Q: What does PET-OMAD-S (machine-learned potential) give for changchengite (BiIrS)?
A: The enthalpy of formation is -0.32 eV per atom.

Task: estimate the r²SCAN result for P substituting for O (site 3 of 6) in Cd3In2O6 in R3m (16.7% P).
Answer: unit-cell parameter a 3.552 Å, unit-cell parameter c 50.70 Å, average nearest-neighbor distance at the 3-coordinate dopant site 2.519 Å and per-atom volume change ΔV/V_0 12.16 %

Task: estimate the HISS result for an iridium atom occupying a nickel lattice site in barium nickelate in P6_3mc (1 in 6).
Answer: theoretical energy gap between occupied and unoccupied states 2.766 eV, net spin magnetic moment per cell 1 μB and largest on-site spin moment 0.626 μB

Task: estimate the SOGGA result for an yttrium atom occupying a strontium lattice site in Sr-Pd-In-Ga compound Sr2Pd4In3Ga in P-4m2 (1 in 8) (remark: doubtful: it includes the strain energy of another functional's geometry).
Answer: substitution energy E_sub 0.07 eV

Q: What does r²SCAN give for Bi substituting for Nb in TaNbCN in R-3m (1 in 8)?
A: The substitution energy E_sub is 6.96 eV.

Q: What does PBEsol give for Sr2FeReO6 in I4/m (remark: doubtful)?
A: The net spin moment is 0.30 Bohr magnetons per atom.
Experimentally, it has a saturation moment per atom of 0.26 μB (double perovskite, 4.2 K, at 5 T).

Task: estimate the r²SCAN result for a neutral Te-on-Pb antisite in Pb2CdTe3 in Immm (30-atom cell, from the pure elements).
Answer: formation energy E_f 2.04 eV

Q: What does HSE03 give for the (0 0 1) face of Co-Pd compound CoPd2 in C2/m (17.8 Å film)?
A: The WF is 4.60 eV.

Task: estimate the PBEsol result for the (0 0 1) face of Ta-Ru-Pt compound Ta2RuPt in C2/m (9.7 Å film).
Answer: surface formation energy 2.48 J/m²

Q: What does GAM give for an aluminum atom occupying a germanium lattice site in lanthanum iridium tin germanide (LaIr2SnGe) in P4/nmm (1 in 8)?
A: The substitution energy E_sub is 0.28 eV.

Q: What does rVV10 give for neutral interstitial hydrogen in hafnium tantalum titanium selenide (HfTaTi2Se8) in Cm (36-atom cell)?
A: The mean density of states in a window of roughly ±0.4 eV centred on E_F is 0.441 states/eV per atom.

Task: estimate the HSE06 result for the (0 0 1) face of yttrium rhenium silicide (YRe4Si2) in P4_2/mnm (4.1 Å film).
Answer: mean density of states in a window of roughly ±0.2 eV centred on E_F 0.573 states/eV per atom